First-principles data

DFT-r2SCAN run on In-Zn-O in the amorphous phase (In:Zn at. ratio 1:1), O atom (bonded to 3 In and 1 Zn; 3.80 Å from the defect) at interstitial H (charge +1; as a hydroxyl; nearest metals In at 2.3 Å, Zn at 2.5 Å, In at 2.6 Å, In at 2.6 Å and In at 2.9 Å) (remark: such values missed their lab check; a learned potential made the glass) finished: electric quadrupole coupling constant C_Q of the O-17 nucleus = 2.44 MHz, asymmetry parameter η of the electric field gradient tensor = 0.66
HSE06 on r2SCAN geometries run on amorphous InGaZnO4, O atom (bonded to 2 Ga and 1 Zn; 3.01 Å from the defect) at interstitial H (charge -1; as H on metal; nearest metals Zn at 1.7 Å, Zn at 1.8 Å, Ga at 3.0 Å, Ga at 3.0 Å and Zn at 3.2 Å) (remark: such values missed their lab check; a learned potential made the glass; usually not the lowest form at this charge) finished: electric quadrupole coupling constant C_Q of the O-17 nucleus = 4.18 MHz
LAK on r2SCAN geometries run on In-Ga-O in the amorphous phase (In:Ga at. ratio 1:2), O atom (bonded to 2 In and 2 Ga at 1.87 to 2.41 Å), defect-free quenched configuration #2 (remark: such values missed their lab check; a learned potential made the glass) finished: electric quadrupole coupling constant C_Q of the O-17 nucleus = -2.26 MHz
DFT-r2SCAN run on amorphous In-Ga-Zn-O (In:Ga:Zn = 1:3:6), O atom (bonded to 2 Ga and 2 Zn; 2.97 Å from the defect) at an O vacancy holding one H (charge +1; as H on metal; the missing O was bonded to 2 Ga and 1 Zn; nearest metals Ga at 1.8 Å, Zn at 2.3 Å, Ga at 2.3 Å, Zn at 3.1 Å and Ga at 3.1 Å) (remark: such values missed their lab check; a learned potential made the glass) finished: electric quadrupole coupling constant C_Q of the O-17 nucleus = -3.23 MHz, asymmetry parameter η of the electric field gradient tensor = 0.31